tetragonal ordered Ta$_{0.5}$Nb$_{0.5}$C (P4/mmm) by vdW-DF-cx -> formation energy from the elements -0.72 eV/atom
trigonal VNbCN (P3m1) by PET-MAD-S 1.6 (machine-learned potential) -> formation energy from the elements -0.89 eV/atom
tetragonal YNi$_{2}$B$_{2}$C (I4/mmm) by PBE (remark: doubtful: it includes the strain energy of another functional's geometry) -> formation energy from the elements -0.53 eV/atom
cubic VCl$_{2}$ (Fm$\bar{3}$m) by r2SCAN -> formation energy from the elements -1.12 eV/atom [expt.: VCl2 (hexagonal, P-3m1): formation enthalpy -461.5 kJ/mol (298 K)]
tetragonal MgCu$_{2}$S$_{2}$ (I4/mmm) by r2SCAN -> formation energy from the elements -0.49 eV/atom
NaAlGa (P4/nmm) by PBE (remark: doubtful: it includes the strain energy of another functional's geometry) -> formation energy from the elements -0.08 eV/atom
B2 LuAu (Pm$\bar{3}$m) by PBEsol -> formation energy from the elements -0.86 eV/atom
δ-Pd$_{2}$Al$_{3}$ by rev-vdW-DF2 -> formation energy from the elements -0.74 eV/atom
tetragonal ordered In$_{0.25}$Ga$_{0.75}$P (P$\bar{4}$m2) by PBEsol -> formation energy from the elements -0.34 eV/atom
Rh2P (Fm-3m) by PBE -> formation energy from the elements -0.76 eV/atom
hexagonal ZnSe (P6$_{3}$/mmc) by PBE -> formation energy from the elements -0.39 eV/atom [expt.: ZnSe (F-43m): formation enthalpy -163 kJ/mol (298 K)]
moissanite-6H (SiC), starting from P63mc structure 1 by PET-OMAD-S (machine-learned potential) -> formation energy from the elements -0.27 eV/atom [expt.: formation enthalpy -0.338 eV/atom (6H, 298 K)]
rhombohedral AlTaC$_{2}$ (R$\bar{3}$m) by PBE -> formation energy from the elements -0.15 eV/atom
tetragonal ordered TlIn$_{0.5}$Ga$_{0.5}$Se$_{2}$ (I$\bar{4}$2m) by PBEsol -> formation energy from the elements -0.51 eV/atom
hexagonal CaPd$_{5}$ (P6/mmm) by r2SCAN -> formation energy from the elements -0.38 eV/atom
tetragonal PdSiGe (I$\bar{4}$m2) by r2SCAN -> formation energy from the elements 0.11 eV/atom